Simulation summary

LaPtAlSi2 in I4mm
functional: HISS
DOS near EF (about ±0.2 eV): 0.267 states/eV per atom

CoNiCu3(11-20) surface in R3m, 3.7 Å thick film
functional: HSE06
DOS near EF (about ±0.2 eV): 0.247 states/eV per atom
spin polarization around the Fermi energy: -0.54 %
maximum atom-resolved spin moment: 2.266 μ_B

Zr4Co7Ge6 in Im-3m, Fe_Ge, substituted fraction x = 1/12
functional: PBEsol
DOS near EF (about ±0.4 eV): 0.561 states/eV per atom
spin polarization around the Fermi energy: 2.30 %
total magnetic moment per cell: 3.095 μ_B
maximum atom-resolved spin moment: 2.188 μ_B

NiCo2Se4 in I4_1/amd, S_Se, substituted fraction x = 1/16
functional: PBEsol
DOS near EF (about ±0.4 eV): 0.502 states/eV per atom